DFT results

## BiSbSeTe2 [P1], neutral interstitial Te (Te(i)), 30-atom simulation cell
PBE+D3(BJ) results
calculated gap between filled and empty levels: 0.106 eV

## AlAs6Ga5(010) [Cm], 12.2-Å-thick slab
DFT-LDA results
calculated band gap: 0.9 eV

## AlBNSb [P3m1], (11-20) surface, 3.4 Å film
DFT (PBEsol) results
calculated smallest direct gap: 1.712 eV

## Pt5Au3 [I4/mmm]
PET-OMAD-S (machine-learned potential) results
bulk modulus: 231 GPa

## beta-AlNaO2(010), 7.1-Å-thick slab
SCAN results
ionization potential: 6.0 eV

## ordered In0.5Al0.5N [Cm], C at the N position (CN) (site 2 of 6), 1 out of 18
r2SCAN meta-GGA results
net spin moment of the cell: 1 μB
largest spin moment on one atom: 0.406 μB

## 6R-CaSi2(11-20) [R-3m], 7.8-Å-thick slab
PBE+D3 results
remark: doubtful: it includes the strain energy of another functional's geometry
surface energy: 1.1 J/m²

## KPb2 [Fd-3m], neutral Pb-site vacancy (VPb), 24-atom simulation cell
DFT (PBE) results
density of states within about 0.4 eV of the Fermi level: 0.447 states/eV per atom